With HSE06 ΔSCF on r2SCAN+rVV10 geometries, we obtain for a C atom (in C6H15HfO3; bonded to 3 H and C; one of 3 alike) of the adsorbed product of the step O-H* + Hf(OEt)4 → O-Hf(OEt)3* + EtOH on (101) face of alpha-cristobalite SiO$_{2}$ carrying 4.9 hydroxyls per square nanometre as single silanols (at a coverage of 0.61/nm²) (remark: its lab check passed, but had no case like this; the product may have lower forms) a C 1s core-level binding energy (CLBE, from the surface's pre-adsorption vacuum level, aligned to one measured peak) of 290.01 eV.